Calculated properties

compound	space group	system	theory	result
SnCdLiNaS₃Se	P1	-	PBEsol	enthalpy of formation -0.8 eV per atom
zinc niobium fluoride (ZnNbF₆)	P312	+2.4% (0001) biaxial strain	r2SCAN	lattice parameter a 5.077 Å; cell length c 4.707 Å; ρ 4.303 g/cm^3; mean nearest-neighbor separation 1.994 Å; smallest first-neighbour distance of niobium 1.988 Å; distance from Nb to its farthest first-shell neighbor 1.988 Å